YNiIn2 (Cmcm); DFT-r2SCAN; net magnetization 0.00 μ_B/atom
monoclinic Ba1 O8 P2 Zn2 (P2₁/c); DFT-r2SCAN; net magnetization 0.00 μ_B/atom
rhombohedral Mg2 Sr2 Zn15 (R3̄m); DFT-r2SCAN; net magnetization 0.00 μ_B/atom
monoclinic copper zinc silicon sulfide (Pc); DFT-r2SCAN; net magnetization 0.00 μ_B/atom
monoclinic Al3 O6 Y1 (C2/c); DFT-r2SCAN; net magnetization 0.00 μ_B/atom
GeSi3O8 (P3221); DFT-HSE06; net magnetization 0.00 μ_B/atom
Zr2TaTe6 (C2/m); vdW-DF3-opt2; net magnetization 0.00 μ_B/atom
CuCd2AlS4 (I-4); DFT-r2SCAN; net magnetization 0.00 μ_B/atom